Calculations on Si(111) terminated with 2/3 H and 1/3 Cl with VASP (PBE) yield a surface grafting energy of -0.220 eV per site, an E_vac − E_VBM of 5.21 eV and an electron affinity of 4.63 eV. Calculations on K1 O2 Sb1 in C2/c, #15 with r²SCAN yield a V/N of 18.8 Å^3/atom. With HSE, we obtain for Cd7 Li1 O32 Pd1 Rh15 in R3m, #160 a calculated Eg of 1.43 eV. With r²SCAN, we obtain for SiO2: α-quartz with 2 N and 1 O added, structure a26502 an E_rel (start = 0) of -1.72 eV. Calculations on magnesium-doped GaP with a dopant concentration of 10^18.5 cm⁻³, annealed at 500 °C after growth at 1000 °C, an anion share of 0.2 and a hydrogen partial pressure of 10^−2 bar with VASP (PBEsol with hybrid band edges) yield a log₁₀ of the valence-band hole concentration in cm⁻³ of 18.23, a log10 of the solubility limit in cm⁻³ of 18.20 and a thermodynamic supersaturation of 0.106 eV. With r²SCAN+rVV10, we obtain for Cd2 H1 O5 P1 in Cc, #9 a formation energy from the elements of -1.82 eV/atom. With r²SCAN, we obtain for SrNiN in P42/mmc (no spin) a V/N of 16.5 Å^3/atom. Calculations on the Mo-Cu-Al compound Mo2CuAl5 in P4_2/nnm, #134 with r²SCAN yield a formation energy from the elements of -0.33 eV/atom.